CHGNet 0.3.0 (machine-learned potential) predicts that SnSi2O6 (C2) (-2.25% biaxial strain in the (001) plane, other dimensions held) has a total energy per atom referenced to zero strain of 1.656 meV atom⁻¹ and a mean biaxial stress (tension positive) of -0.876 GPa.

DFT-PBE predicts that B2 ZnAu (Pm-3m) (-1% biaxial strain in the (001) plane) (remark: doubtful) has a total energy per atom referenced to zero strain of -1.458 meV atom⁻¹.

PET-MAD-S 1.6 (machine-learned potential) predicts that a two-dimensional (2D) nanosheet of zinc(II) chloride (+2% biaxial strain in its plane) has a total energy per atom referenced to zero strain of 5.646 meV atom⁻¹ and a mean normal membrane stress (tension positive) of 1.188 N/m.

SevenNet-0 (machine-learned potential) predicts that PdCoSi2 (P21) (-1% biaxial strain in the (001) plane) has a total energy per atom referenced to zero strain of 1.400 meV atom⁻¹ and a mean biaxial stress (tension positive) of -1.672 GPa.

rigid-ion Morse (force field) predicts that wurtzite MgO (P63mc) (-3% biaxial strain in the (11-20) plane) has a total energy per atom referenced to zero strain of 5.085 meV atom⁻¹ and a mean biaxial stress (tension positive) of -1.795 GPa.

PET-OMat-S (machine-learned potential) predicts that Co2NiSi6 (P-3m1) (+1.8% shear strain between [1-100] and [11-20]) has a total energy per atom referenced to zero strain of 0.836 meV atom⁻¹ and a shearing stress (τ) of 1.121 GPa.

DFT-r2SCAN gives sodium acid sulfate (P21/c) (+1.2% shear strain between [100] and [010]) a total energy per atom referenced to zero strain of 0.134 meV atom⁻¹ and a shearing stress (τ) of 0.302 GPa.

DFT-r2SCAN predicts that CaCl2-type platinic oxide (-1.2% biaxial strain in the (001) plane) has a total energy per atom referenced to zero strain of 4.276 meV atom⁻¹ and a mean biaxial stress (tension positive) of -5.022 GPa.

PBE+D3(BJ) predicts that Mo2WTaSe8 (Cm) (+2.25% uniaxial strain along [010], other dimensions held) has a total energy per atom referenced to zero strain of 5.285 meV atom⁻¹ and a tension-positive uniaxial stress of 3.750 GPa.

MACE-MPA-0 (machine-learned potential) gives ruthenia (P42/mnm) (+2.4% biaxial strain in the (001) plane, other dimensions held) a total energy per atom referenced to zero strain of 17.33 meV atom⁻¹ and a mean biaxial stress (tension positive) of 10.19 GPa.

PET-MAD-S 1.6 (machine-learned potential) gives ordered Cd0.5Hg0.5Se0.5Te0.5 (R3m) (+3% biaxial strain in the (0001) plane, other dimensions held) a total energy per atom referenced to zero strain of 16.33 meV atom⁻¹ and a mean biaxial stress (tension positive) of 2.555 GPa.

PET-OMAD-S (machine-learned potential) gives CuAu-type copper indium disulfide (-1% uniaxial strain along [100]) a total energy per atom referenced to zero strain of 0.481 meV atom⁻¹ and a tension-positive uniaxial stress of -0.740 GPa.

Stillinger-Weber (force field) gives a two-dimensional (2D) nanosheet of WSSe (+1.6% biaxial strain in its plane) a total energy per atom referenced to zero strain of 6.979 meV atom⁻¹ and a mean normal membrane stress (tension positive) of 2.267 N/m.

PBE+D3(BJ) predicts that ordered W0.25Mo0.75S2 (Imm2) (-1% biaxial strain in the (010) plane) has a total energy per atom referenced to zero strain of 3.413 meV atom⁻¹ and a mean biaxial stress (tension positive) of -2.976 GPa.

PET-OMat-S (machine-learned potential) gives a two-dimensional (2D) nanosheet of TaHfSe4 (+2% uniaxial strain in its plane, at right angles to a shortest lattice vector) a total energy per atom referenced to zero strain of 3.295 meV atom⁻¹ and a uniaxial stress as force per unit width (positive for tension) of 1.351 N/m.

DFT (LDA) predicts that ordered Hg0.5Cd0.5S0.5Te0.5 (R3m) (-1.5% biaxial strain in the (10-10) plane) has a total energy per atom referenced to zero strain of 2.486 meV atom⁻¹ and a mean biaxial stress (tension positive) of -0.961 GPa.

DFT-PBE predicts that MoW2Si6 (Fmmm) (+0.8% uniaxial strain along [010]) has a total energy per atom referenced to zero strain of 1.250 meV atom⁻¹ and a tension-positive uniaxial stress of 3.748 GPa.

revPBE gives ordered Ge0.5Si0.5O2 (Cmmm) (+3% uniaxial strain along [010], other dimensions held) (remark: doubtful: it includes the strain energy of another functional's geometry) a total energy per atom referenced to zero strain of -4.652 meV atom⁻¹.

DFT (LDA) gives pyrite-type magnesium dioxide (+1% biaxial strain in the (110) plane) a total energy per atom referenced to zero strain of 1.450 meV atom⁻¹ and a mean biaxial stress (tension positive) of 2.985 GPa.

EAM (force field) predicts that Ag5Au3 (Pm) (-1% uniaxial strain along [100]) has a total energy per atom referenced to zero strain of 0.382 meV atom⁻¹ and a tension-positive uniaxial stress of -0.718 GPa.

DFT-PBE predicts that In3GaAs4 (R3m) (+3.6% uniaxial strain along [0001]) has a total energy per atom referenced to zero strain of 9.673 meV atom⁻¹ and a tension-positive uniaxial stress of 3.055 GPa.

MACE-MPA-0 (machine-learned potential) gives ordered PbSe0.4Te0.6 (C2/m) (+1% biaxial strain in the (001) plane) a total energy per atom referenced to zero strain of 1.578 meV atom⁻¹ and a mean biaxial stress (tension positive) of 0.748 GPa.

DFT-PBEsol gives beta-disodium disulfide (P63/mmc) (+1.5% biaxial strain in the (11-20) plane) a total energy per atom referenced to zero strain of 0.929 meV atom⁻¹ and a mean biaxial stress (tension positive) of 0.722 GPa.

r2SCAN+rVV10 predicts that ordered Ba0.5Sr0.5HfO3 (P4/mmm) (+1.5% biaxial strain in the (001) plane) has a total energy per atom referenced to zero strain of 7.496 meV atom⁻¹ and a mean biaxial stress (tension positive) of 5.782 GPa.

PET-OMat-S (machine-learned potential) predicts that Ni3Pd3CoMn (P-4m2) (+1% biaxial strain in the (001) plane) has a total energy per atom referenced to zero strain of 1.599 meV atom⁻¹ and a mean biaxial stress (tension positive) of 1.923 GPa.

PET-OMat-S (machine-learned potential) predicts that ReMgSr2O6 (Fm-3m) (+6.75% shear strain between [001] and [110]) has a total energy per atom referenced to zero strain of 8.179 meV atom⁻¹ and a shearing stress (τ) of 4.710 GPa.

r2SCAN+rVV10 gives Pb2SiGeN4 (P3m1) (+1% biaxial strain in the (0001) plane) a total energy per atom referenced to zero strain of 3.158 meV atom⁻¹ and a mean biaxial stress (tension positive) of 3.128 GPa.

MACE-MPA-0 (machine-learned potential) gives Mn2La2O3Se2 (I4/mmm) (-3% uniaxial strain along [100]) a total energy per atom referenced to zero strain of 6.548 meV atom⁻¹ and a tension-positive uniaxial stress of -3.854 GPa.

PET-OMat-S (machine-learned potential) predicts that ordered TiSi0.5Ge0.5O4 (Imm2) (-2% biaxial strain in the (001) plane) has a total energy per atom referenced to zero strain of 8.459 meV atom⁻¹ and a mean biaxial stress (tension positive) of -7.198 GPa.

PET-OMAD-S (machine-learned potential) gives MoZrN2 (P-6m2) (+1% biaxial strain in the (0001) plane, other dimensions held) a total energy per atom referenced to zero strain of 4.233 meV atom⁻¹ and a mean biaxial stress (tension positive) of 5.272 GPa.

SevenNet-l3i5 (machine-learned potential) predicts that ordered Ba0.5Ca0.5Al3.5Ga0.5 (P2) (+1% biaxial strain in the (010) plane) has a total energy per atom referenced to zero strain of 0.976 meV atom⁻¹ and a mean biaxial stress (tension positive) of 0.688 GPa.

DFT-PBE gives Pb2LiO6I (Fm-3m) (+1.5% biaxial strain in the (111) plane) a total energy per atom referenced to zero strain of 2.357 meV atom⁻¹ and a mean biaxial stress (tension positive) of 2.068 GPa.